Li2SrNpBr8 [#2]
functional: r²SCAN+rVV10
neptunium site moment: 2.97 μ_B

Eu5Bi3 [#193]
functional: r²SCAN+rVV10
bismuth site moment: -0.12 μ_B

C14H28MnN6O4S2 [#2]
functional: r²SCAN+rVV10
manganese site moment: 4.20 μ_B

AlVF5 [#71]
functional: r²SCAN+U
vanadium site moment: 2.25 μ_B

iridium(IV) fluoride [#19]
functional: r2SCAN
iridium site moment: 0.45 μ_B

LiMn5CoP4 [#38]
functional: r2SCAN
cobalt site moment: -0.28 μ_B

AuCr2S4 [Fd-3m]
functional: r2SCAN
gold site moment: -0.14 μ_B
chromium site moment: 2.71 μ_B
sulfur site moment: -0.15 μ_B

Tl3UF7 [#8]
functional: r²SCAN+U
uranium site moment: 1.66 μ_B

FePt2Cu [Pmmm]
functional: r2SCAN
iron site moment: 3.42 μ_B
platinum site moment: 0.33 μ_B
copper site moment: 0.06 μ_B

Li2PbPuBr8 [P-1]
functional: r²SCAN+U
plutonium site moment: 4.06 μ_B

VWF6 [#148]
functional: r²SCAN+U
vanadium site moment: 2.19 μ_B
tungsten site moment: 1.06 μ_B

Ti2MoSb [#123]
functional: r2SCAN
titanium site moment: 0.12 μ_B
molybdenum site moment: -0.04 μ_B

C6H16Br6N4O4Re [#2]
functional: r²SCAN+rVV10
rhenium site moment: 1.98 μ_B

Cs3UBr2Cl6 [#12]
functional: r²SCAN+U
uranium site moment: 1.13 μ_B

Cs2NaTi3F12 [#166]
functional: r²SCAN+U
titanium site moment: 0.70 μ_B

NaTl2MnBr6 [#2]
functional: r²SCAN+U+rVV10
manganese site moment: 3.99 μ_B

CoNi5Ir6 [#71]
functional: r2SCAN
cobalt site moment: 2.13 μ_B

Tl2Mn2TiS6 [#12]
functional: r2SCAN
manganese site moment: 3.75 μ_B
titanium site moment: 0.22 μ_B

KLiPu2S4 [#63]
functional: r2SCAN
plutonium site moment: 4.72 μ_B

PaPu2F11 [#72]
functional: r²SCAN+U
protactinium site moment: 0.08 μ_B
plutonium site moment: 4.31 μ_B

C10H14MnN4O8 [#2]
functional: r²SCAN+rVV10
manganese site moment: 4.17 μ_B

Gd2CoSi2 [#12]
functional: r2SCAN
cobalt site moment: -1.15 μ_B

K3LiCr2Cl9 [#164]
functional: r²SCAN+U
chromium site moment: 3.12 μ_B

Bi2Cu(SeO3)4 [P21/c]
functional: r2SCAN
copper site moment: 0.67 μ_B

Y3CoBi [#11]
functional: r²SCAN+rVV10
cobalt site moment: 1.41 μ_B
bismuth site moment: -0.03 μ_B

CrMn2Zn [P4/mmm]
functional: r2SCAN
chromium site moment: -2.97 μ_B
manganese site moment: 3.72 μ_B
zinc site moment: -0.07 μ_B

Rb2PaBr2Cl4 [#139]
functional: r²SCAN+rVV10
protactinium site moment: 0.91 μ_B

BiFeSbO6 [#149]
functional: r²SCAN+U
bismuth site moment: -0.06 μ_B
iron site moment: 3.89 μ_B

TiNi12Al3 [#123]
functional: r2SCAN
titanium site moment: -0.10 μ_B

AgCrF4 [#65]
functional: r²SCAN+U
chromium site moment: 2.38 μ_B

PbPuO4 [#57]
functional: r2SCAN
plutonium site moment: 1.86 μ_B

Ba3Mn2MoO9 [#164]
functional: r²SCAN+U
manganese site moment: 3.53 μ_B
molybdenum site moment: 0.05 μ_B